Simulation summary

formula	symmetry	theory	result
monoclinic KTlFeCl5	C2/c	r2SCAN+U+rVV10	energy above the ground-state hull 65 meV/atom; calculated density 3.39 g/cm3; E_form (SOC) -1.332 eV atom⁻¹
Hf2CuN	Cmcm	DFT (r2SCAN)	volume-normalized absorption cross section of a small nanosphere in water (400–700 nm) 18 μm²/μm³; volume-normalized absorption cross section of a small nanosphere in water (700–1350 nm) 4.8 μm²/μm³
monoclinic Sc4BiSb2Se	P2/m	DFT (r2SCAN)	DOS at E_F with SOC 0.31 per eV per atom
tetragonal ScZrRuGa	P4mm	DFT (r2SCAN)	G 63.4 GPa; elastic modulus 163 GPa; Poisson's ratio (μ) 0.29; calculated density 7.16 g/cm3; bulk modulus B 127 GPa; elastic anisotropy index Aᵁ 0.64
rhombohedral CaSnSe3	R-3	r2SCAN+rVV10	effective mass of holes in the a–b plane 0.80 mₑ; hole effective mass along the c axis 2.2 mₑ
BaPtSn	C2/m	DFT (r2SCAN)	interband contribution to ε_2 at 0.5 eV 38; interband contribution to ε_2 at 0.75 eV 26; interband contribution to ε_2 at 1 eV 27; interband contribution to ε_2 at 1.25 eV 19; interband contribution to ε_2 at 1.5 eV 16; interband contribution to ε_2 at 2 eV 11
monoclinic VGa2Al8	C2/m	DFT (r2SCAN)	V/N 15.7 Å3/atom
orthorhombic MgP6N12H4	Cmce	DFT (r2SCAN)	modulus of the hydrogen nuclear quadrupole coupling e²Qq/h 0.227 MHz; highest nuclear quadrupole resonance frequency of hydrogen 0.180 MHz
CuHg2BS4	I-4	DFT (r2SCAN)	m_e* 0.13 mₑ
Ag2Au8Al	C2/m	DFT (r2SCAN)	C11 175 GPa; C12 133 GPa; C13 112 GPa; C22 154 GPa; C23 128 GPa; C33 194 GPa
YScAg2Ge2	P3m1	DFT (r2SCAN)	G 48.6 GPa; elastic modulus 124 GPa; Poisson's ratio (μ) 0.28; calculated density 6.88 g/cm3; bulk modulus B 90.3 GPa; elastic anisotropy index Aᵁ 0.22
monoclinic Sc8Fe2Pt	C2/m	DFT (r2SCAN)	V/N 20.7 Å3/atom
monoclinic Ca2PtZn	P21/m	DFT (r2SCAN)	Drude plasma frequency 4.27 eV; r.m.s. Fermi speed 5.68 ×10⁵ m/s; ρλ 16.7 ×10⁻¹⁶ Ω m²; minimum plasma frequency 3.17 eV; largest principal value of ω_p 5.39 eV; best-axis ρλ 11.0 ×10⁻¹⁶ Ω m²
monoclinic GaAl2P3	Cc	hybrid DFT (HSE06)	theoretical minimum direct energy gap 2.63 eV; theoretical band-gap energy (incl. SOC) 2.27 eV
monoclinic Nb32N3	P2/m	DFT (r2SCAN)	Nb 4d partial density of states at the Fermi level per eV per Nb atom 0.86; N 2p partial density of states at the Fermi level per eV per N atom 0.085
monoclinic LaAsP4	P21/m	r2SCAN shifted to the HSE06 gap	RI (long-wavelength limit) 3.27; ε_∞ 10.7; refractive index at 589 nm 3.73; long-wavelength birefringence 0.196; birefringence Δn at 589 nm 0.385; direct absorption onset at α = 1 μm⁻¹ 1.46 eV
tetragonal CdMoPoO6	P-421m	r2SCAN+rVV10	effective mass of holes in the a–b plane 3.8 mₑ; hole effective mass along the c axis 1.1 mₑ
monoclinic LiTlMnCl4	P21/m	hybrid DFT (HSE06)	theoretical E_g 5.00 eV
cubic K4BiTa3O12	Im-3m	hybrid DFT (HSE06)	theoretical band-gap energy (incl. SOC) 2.35 eV
monoclinic PtAu2In2Bi2	C2/m	r2SCAN+rVV10	CIELAB lightness L* 87; a* value -1; b* 2; colour coordinate C* (CIELAB) 3
Tb3CuSnSe7	P63	DFT (r2SCAN)	DOS effective mass m_d* of the conduction band 0.97 mₑ; 300 K effective density of conduction-band states N_C 2.4e+19 per cm³; energy of the next conduction band above the lowest one 0.43 eV; hole eff. mass 0.96 mₑ; density of states effective mass of holes 1.6 mₑ; 300 K effective density of valence-band states N_V 5.1e+19 per cm³
tetragonal Ba8P4OF2	I4/mmm	r2SCAN+rVV10 shifted to the HSE06 gap	n_o(589 nm) 2.91; c-axis refractive index at 589 nm 2.90
hexagonal LaMg14Al	P-6m2	DFT (r2SCAN)	La 5d PDOS per atom integrated over occupied states 3.9; occupied La 5d band centre relative to E_F -1.11 eV; La 4f PDOS per atom integrated over occupied states 0.1; occupied La 4f band centre relative to E_F -1.00 eV; Al 3p PDOS per atom integrated over occupied states 3.5; occupied Al 3p band centre relative to E_F -2.50 eV
monoclinic LaFeN3	C2/m	DFT (r2SCAN)	m_e* 2.80 mₑ